Computed values

Calculations on the etch step COF2(g) → COF (on 1 Cu and 1 O) + F (on 2 Cu), with the surface's Cu-Cu formed, and Cu-Cu, Cu-Cu, Cu-O and Cu-O parted (COF2 breaking its C-F bond) on bare Cu2O(111) (1.24 nm² cell) with r2SCAN+rVV10 (remark: the adsorbed state is a chemically bound adduct; the path starts from an adduct; the reference surface relaxed to a lower form; the surface is metastable, as it has a lower form) yield a ΔZPE of adsorption before reaction of 0.02 eV.

With a mean-field microkinetic model on r2SCAN+rVV10//rev-vdW-DF2 (worse than guessing on published processes), we obtain for thermal ALD of Mo5Si3 on Si-terminated Mo5Si3(110) from Mo(N(CH3)2)4, then Si2H6 (doses: 10 Pa for 2 s then 100 Pa for 10 s, with 5 s purges) (remark: this model missed its lab check; growth from the precursor alone may be false; the model has no sink for the precursor's carbon, so any that stays limits growth; saturation is unsure, as dense layers rebuild the surface; no growth of Mo5Si3, with solid C favoured; that may be false, as this functional puts deposition too far uphill) a net number of Mo atoms deposited per unit area per cycle at 100 °C of 0.00 atoms/nm² and a net number of Si atoms deposited per unit area per cycle at 100 °C of 0.00 atoms/nm².

With PBE0-D3(BJ)/SMD//B3LYP-D4, we obtain for the aqueous cleavage of the Si-N bond of SiF3-N(CH3)SiH3 (a cluster model of SiCN) by HF with H3O⁺ (3 further explicit waters, etchant at 1 mol/L, its parts already together, associative path) (remark: this method missed its lab check) a complexation free energy at 25 °C (reactant complex minus separated reactants) of 32.8 kJ/mol, a Gibbs free energy difference ΔG at 25 °C of transition state 1 (Si-F formation accompanied by H transfer) with respect to the sum of the isolated reactants of 56.1 kJ/mol, a ΔG of the first intermediate (adduct) vs. separated reactants at 25 °C of 35.2 kJ/mol, a free energy of intermediate 2 (an adduct) with respect to the isolated reactants at 25 °C of -22.5 kJ/mol and a ΔG of the product complex vs. separated reactants (25 °C) of -72.6 kJ/mol.

With DD-PBE0 on HSE06 geometries, we obtain for the complex formed by a Ti substitutional on Al and H in an interstitial position in 2H-AlN (charge -1, spin 1/2, about Cs symmetry, nucleus: Al with 4 N at 1.85 to 1.91 Å, 3.22 Å from the atom with the most spin) (remark: the isotropic part lacks core polarization) a ²⁷Al Fermi contact coupling A_iso of 11.2 MHz and a ²⁷Al anisotropic hyperfine constant b (A∥ = a + 2b) of 1.04 MHz.

Calculations on a surface Hf atom (bonded to 5 O and N, and to N of the adsorbate; 1.2 Å below the adsorbate-free surface's top heavy atom) beside intact adsorbed pyridine on aminated monoclinic HfO₂(001) (bridging NH₂: 3.8 nm⁻², bridging OH: 3.8 nm⁻²) (areal coverage of 0.95 per square nanometer) with HSE06 ΔSCF on r2SCAN+rVV10 geometries (remark: its lab check passed, but had no case like this; the surface is metastable, as it has a lower form; less sure for a transition metal in a compound) yield a Hf 4f7/2 core-level shift with respect to the substrate line of -0.11 eV.

Calculations on the band of the bend of OH bonded to Hf and Si (mixed with the Si-O stretch of OH bonded to Si; bend of OH bonded to Si; the higher in wavenumber of 2 such; 2 modes per cell) at the reacting site before the step Hf-O-H* + InMe3 → Hf-O-InMe2* + CH4 (earlier: HfCl4 binds at O-H and loses Cl as HCl, then H2O replaces the grafted group's Cl with OH, releasing HCl (three times)) on α-cristobalite SiO₂(101) with a single-silanol density of 4.9 nm⁻² (simulation cell of 1.6 nm²) with r2SCAN+rVV10 yield an assigned motion's contribution to the vibrational band of 36 %.

Calculations on the reaction H2* + Cl* → HCl* + H* on Al-terminated D023-ZrAl3(110) with harmonic transition-state theory on rev-vdW-DF2 (remark: this method missed its lab check on barriers; DFT didn't follow the whole path) yield a log₁₀(k1/s⁻¹), forward step, per site with θ = 1 for each adsorbed reactant, T = 200 °C of -5.1, a log₁₀(k1/s⁻¹), forward step, per site with θ = 1 for each adsorbed reactant, T = 300 °C of -2.6, a log₁₀(k1/s⁻¹), forward step, per site with θ = 1 for each adsorbed reactant, T = 400 °C of -0.8 and a log10 of the reverse reaction rate per site in s⁻¹ at unit coverages and 300 °C of 10.7.

With RPBE//r2SCAN+rVV10, we obtain for the removal of one surface atom as Ni(g) on originally adsorbate-free NiSi(010) (space group setting Pnma, shortest cell edge b) after an uptake of 14.2 O atoms/nm² (cell area 1.13 nm²) (remark: not checked against measurements; a rebuilt layer, which a real surface needn't reach; an upper bound; the starting surface has a lower form) a lowest removal energy found among the sites, with any ligands supplied by the surface of 4.79 eV.

Calculations on the (110) surface of TaN (space group Fm-3m) (15.5 Å slab, relaxed in the 1×1 cell, a cut that shares one atomic plane's atoms between the two sides, with N outermost on one side and Ta on the other, on the side cut with Ta outermost, for the Ta atom 0.13 Å below the outermost atom) with DFT-r2SCAN (remark: in r2SCAN the structure is unstable, or nearly so, even before it's strained; may depend on the slab's thickness; r2SCAN probably overstates the clean faces' magnetism; the clean faces are a reconstruction, which may need heat to form; the slab may have begun to change phase, so it may depend on the thickness; the slab has begun to turn into another phase) yield a z − z_bulk (z along the outward surface normal) of -0.31 angstrom, a displacement parallel to the surface from the ideal bulk site of 0.19 angstrom, a Bader charge of 0.76 e and a minimum Ta-N distance of 2.191 angstrom.

With DFT-HSE06, we obtain for the complex formed by an Al substitutional on Ga and a Ca substitutional on Ga in beta-Ga₂O₃ (space group C2/m, no. 12) (charge +1, spin 1, on the Ga site with 6 O at a mean 2.00 Å and the Ga site with 6 O at a mean 2.00 Å, about C1 symmetry) a total aluminum spin population of -0.01 electrons, a total calcium spin population of 0.00 electrons, a total gallium spin population of -0.03 electrons and a total oxygen spin population of 2.04 electrons.

With r2SCAN-D4/SMD//B3LYP-D4, we obtain for H₃PO₄-assisted aqueous Si–N bond hydrolysis at SiF₂-NH in the cyclic silicon nitride cluster model SiF₂NH(SiH₂NH)₂ (3 additional explicit water molecules, 1 M etchant, associative mechanism) (remark: this method missed its lab check) a Gibbs free energy change ΔG from the free reactants to the 7th intermediate (adduct) at 25 °C of 17.7 kJ/mol, a G(TS7) − G(separated reactants), Si–N breaks, 25 °C of 22.6 kJ/mol and a ΔG of the product complex vs. separated reactants (25 °C) of -36.0 kJ/mol.

Calculations on a bilayer heterojunction with a ZrSe₂ top layer and a polar CuBiP₂Se₆ bottom layer (ZrSe₂(√3×√3)/polar layer(1×1), interlayer twist 30°, polar layer strained to commensurability, its Cu-free face at the interface, its dipole away from the interface) with optB86b-vdW (remark: not checked against measurements; sensitive to the choice of valence shells) yield an Eb of 22.04 meV Å⁻² and a vdW gap d_vdW (atomic plane to atomic plane) of 3.070 angstrom.

With ωB97X-D3(BJ), we obtain for the gas-phase protolysis GaFI2 + HI → GaI3 + HF a S(products) − S(reactants) at 298 K and 1 bar of -17.2 J/(mol K) and a ZPE correction to ΔH_rxn of 6.7 kJ/mol.

With transition-state theory on PBEsol with r2SCAN+rVV10's prefactor, we obtain for a single Ga adatom on Ir(111) (remark: the same calculation in r2SCAN+rVV10 missed its lab check on barriers) a hopping rate per path in the easiest direction at 25 °C of 9.3e+09 s⁻¹, a hopping rate per path in the easiest direction at 100 °C of 2.9e+10 s⁻¹ and a hopping rate per path in the easiest direction at 250 °C of 1e+11 s⁻¹.

With DFT-HSE06, we obtain for the complex formed by a Li substitutional on Ga and a Mn substitutional on Ga in wurtzite GaN (space group P6₃mc, no. 186) (charge -2, spin 2, about Cs symmetry, nucleus: Ga with 4 N at 1.92 to 1.96 Å, 3.2 Å from the atom with the most spin, mean of 2 alike) a ⁶⁹Ga quadrupole coupling constant of -6.31 MHz, an electric field gradient asymmetry parameter of 0.57, a Voronoi spin population of the atom of 0.010 electrons, an atomic s spin population ρs (PAW sphere) of 0.002 electrons, a p-projected spin magnetization within the atom's PAW sphere of 0.004 electrons and a d-orbital spin population in the atom's PAW sphere of 0.003 electrons.

With HSE06 ΔSCF on r2SCAN+rVV10 geometries, we obtain for a C atom (bonded to 3 H and C; 5.3 Å above the adsorbate-free surface's top heavy atom; one of 3 alike) of intact adsorbed Zr(NEtMe)4 on a-Al₂O₃ functionalized with OH at 7.2 groups/nm² (areal coverage of 0.45 per square nanometer) (remark: not checked against measurements; one small patch, and a learned potential made the glass; the surface is metastable, as it has a lower form; at best metastable, as a reacted form is lower; a bond of the surface opens) a shift in C 1s core-electron binding energy from that of C bonded to 3 H and C in gas-phase Zr(NEtMe)4 of 0.11 eV.

Calculations on Li on Al's site in GaAlSb2 (space group P-4m2) (an ordered alloy) with r2SCAN+rVV10 with HSE06 band edges (remark: a further charge may be stable) yield an upper limit of the stable charge-state range of 0.00 e and a lowest value of q among the stable charge states of -2 e.

Calculations on the aqueous cleavage of the Ge-Ge bond of Ge(OH)-Ge at a corner of a ten-atom cage cut from germanium and capped with H, as on a (111) face (a cluster model of germanium) by HF (3 further explicit waters, etchant at 1 mol/L, associative path) with r2SCAN-D4/SMD//B3LYP-D4 (remark: this method missed its lab check; the change with temperature is unreliable; rough, as its top isn't a saddle; ωB97M-V's barriers for Ge and SiGe are far above those from measured etch rates) yield a log10 of the per-bond transition state theory rate in s⁻¹ at 80 °C in 1 M etchant of -7.9.

With HISS, we obtain for O at an interstitial site near the interface between (001)-oriented bixbyite In₂O₃ and an amorphous Al₂O₃ overlayer (2.7 Å into the amorphous Al2O3 from interface 2, bonded to 1 Al + 1 In + 1 O at charge +2, bonded to 2 Al + 2 In at charge -2, Fermi level at the VBM of bixbyite In2O3, against O2 molecules) (remark: one site in one model; not converged with the cell's size; its depth differs with its charge; not checked against measurements) a formation energy (q = +2) of -2.75 eV.

Calculations on a surface O atom (bonded to H and 2 Zn; accepting an H bond from O; 0.2 Å above the adsorbate-free surface's top heavy atom) beside intact adsorbed H2O on hydroxyl-terminated wurtzite ZnO(0001) with bridging OH at a surface density of 5.6 nm⁻² (areal coverage of 0.92 per square nanometer) with HSE06 ΔSCF on r2SCAN+rVV10 geometries (remark: the slab has an unscreened polarization field; the slab's own field lowers the top's lines by roughly 0.2 eV against the substrate's; a bond of the surface opens) yield an O 1s BE (vs. E_vac of the adsorbate-free surface, one-point calibration to experiment) of 534.37 eV and an O 1s core-level shift with respect to the substrate line of 1.26 eV.

Calculations on a Co substitutional on C in HfC (space group Fm3̄m, no. 225) (element-rich limits at μi = μi(pure element) or where a vacancy formation energy reaches zero, other compounds neglected) with RPBE on r2SCAN geometries (remark: not checked against measurements) yield a heat of solution of bulk cobalt at the Hf-rich limit of 3.57 eV and a heat of solution of bulk cobalt at the C-rich limit of 4.69 eV.

Calculations on SiH2Cl adsorbed on Si-terminated CoSi2(111) precovered with 3.4 acac per nm² (1.49 nm² cell, acac: acetylacetonate) with rev-vdW-DF2 (remark: the surface itself rearranges; the layer rearranges into a higher form than its reference, and a lower one may exist; the layer has a lower arrangement that the search missed) yield a shortest Si(adsorbate)–Si(surface) bond length of 2.33 angstrom, a Si–H bond length in the adsorbate of 1.49 angstrom and a Si–Cl bond length in the adsorbate of 2.14 angstrom.

Calculations on an O atom (bonded to 3 Ga at 1.84 to 1.95 Å) in amorphous indium gallium zinc oxide with an atomic ratio of In:Ga:Zn = 1:4:1 (defect-free quenched configuration #3) with r2SCAN with semicore states (remark: such values missed their lab check; a learned potential made the glass) yield an oxygen-17 quadrupolar coupling C_Q of 4.56 MHz.

With HSE06-D3(BJ) on r2SCAN+rVV10 geometries, we obtain for an isolated Br atom on free-standing pristine single-layer 1H-WS₂ (at its landing site) a total spin magnetic moment of 1 μ_B and a calculated gap between the highest occupied and lowest unoccupied states at Γ for a sheet supercell of 81 atoms of 1.28 eV.